crystal; space group; case; functional; remark; electron affinity [eV]
monoclinic GaIn₄As₄Sb; Cm; (010) surface, d_slab = 6.5 Å; r2SCAN+D3(BJ)-ATM; -; 4.46
trigonal MnMg₂I₆; P-31m; isolated sheet, 1L nanosheet; SCAN+rVV10; -; 3.45
cubic Tl₂PdF₆; Fm-3m; (110) surface, d_slab = 12.1 Å; HSE; -; 4.69
monoclinic SnZnPSb; Cc; (010) surface, d_slab = 8.4 Å; HISS; -; 4.27
tetragonal Ga₂PSb; I-42d; (110) surface, d_slab = 16.3 Å; DFT-LDA; -; 4.30
monoclinic Ge₂Si₂C; Cm; (010) surface, d_slab = 7.2 Å; HSE; -; 4.58
In₃Bi₂SbTe₉; -; isolated sheet; HISS; doubtful; 5.03
CaIrO4; P21/c; (010) surface, 10.3 Å film; r2SCAN+D3(BJ)-ATM; -; 4.99
trigonal CdPb₂Se₂Te; P-3m1; (11-20) surface, d_slab = 8.6 Å; TASK; -; 2.98
orthorhombic AgCsSe₄; P2₁2₁2₁; (001) surface, d_slab = 13.9 Å; PBEsol+D3(BJ); -; 2.58
rhombohedral AlInPSb; R3m; (11-20) surface, d_slab = 6.3 Å; DFT-LDA; -; 4.82
tetragonal BiBaS₂F; P4/nmm; (100) surface, d_slab = 4.2 Å; HISS+SOC; -; 4.29
Y2BiSbO8; Cmmm; (010) surface, 7.2 Å film; mTASK; -; 5.34
orthorhombic Cd₅STe₄; Imm2; (100) surface, d_slab = 4.5 Å; GGA-PBEsol; -; 3.47
CsSrCl3; P4/mbm; (100) surface, 15.5 Å film; GGA-PBEsol; -; 2.11
tetragonal SnPb₃Se₃Te; P4mm; (110) surface, d_slab = 9.4 Å; GGA-PBEsol; -; 3.92
monoclinic SbS₂; C2/m; isolated sheet, 1L nanosheet; DFT-LDA; -; 4.28
ScSbSe₂Te; -; neutral tellurium vacancy (V_{Te}) (next to 3 Sb) in a sheet, 30-atom supercell; HSE; doubtful; 4.45
rhombohedral ReBaF₆; R-3m; (11-20) surface, d_slab = 7.5 Å; GGA-PBEsol; -; 3.95
tetragonal CdBeSe₂; I-42d; (110) surface, d_slab = 8.0 Å; SCAN; -; 3.56
TlNbOBr4; C2; sheet, 2 layers; optB88-vdW; -; 5.83
tetragonal IrRb₄O₄; I4/m; (100) surface, d_slab = 8.2 Å; HSE; not the ground state; 1.09
16H polytype of cadmium(II) iodide; P6₃mc; isolated sheet, 3L; HSE06+D3; -; 3.62
cubic caesium borohydride; F-43m; (110) surface, d_slab = 12.8 Å; DFT-LDA; -; 1.19
4H-PbI2; P63mc; sheet, 2 layers; r2SCAN+rVV10; -; 3.77
SbSe2; C2/m; sheet, 2 layers; r2SCAN+D4; -; 3.92
YPdAs; P63mc; (11-20) surface, 4.3 Å film; GGA-PBEsol; -; 3.73
Mo₂SSe₃; -; tellurium-on-selenium substitution (Te_{Se}) (site 2 of 3) in a sheet, substitution level 1/18; HISS+SOC; doubtful; 4.17
rhombohedral InCdAsS; R3m; (11-20) surface, d_slab = 6.3 Å; r2SCAN+SOC; -; 4.05
orthorhombic SnZrTe₄; Imma; (110) surface, d_slab = 11.2 Å; GGA-PBEsol; -; 5.10
SnGe4Si; I-4m2; (100) surface, 6.1 Å film, hydrogen-capped; WC; -; 3.26
trigonal arsenic selenide; P-3m1; isolated sheet, 3L; r2SCAN+D3(BJ); -; 4.55